Simulation summary

| Crystal | Symmetry | System | Method | Result |
|---|---|---|---|---|
| Pd9Au2Zn | P4/mmm, #123 | - | OFR2 | DOS within ~0.4 eV of E_F 1.053 states/eV per atom |
| La6Al7 | R-3m, #166 | - | r2SCAN | lattice parameter a 5.861 Å; lattice parameter c 33.06 Å; D_calc 5.178 g/cm^3; average distance from each atom to its closest neighbor 3.012 Å; shortest nearest-neighbor distance 2.869 Å |
| UOF4 | R3m | neutral O vacancy, 36-atom cell, from the pure elements | PBEsol | E_form 1.38 eV |
| Zr4Nb2C3N3 | C2/m, #12 | C_{N}^{0} center (site 1 of 2), 36-atom simulation cell, with respect to the elemental phases | PBEsol | E_form 1.94 eV |